Simulation summary

| Formula | Symmetry | System | Method | Result |
|---|---|---|---|---|
| TaWAs2 | P-6m2 | - | r2SCAN+rVV10 | computed band gap 0.0 eV |
| 2H-NbLiS2 | - | wavelength: 248 | HSE06 with independent particles | absorption coefficient at 248 nm on HSE06's bands 33.35 per μm; electronic permittivity by independent particles on HSE06's bands 10.58 |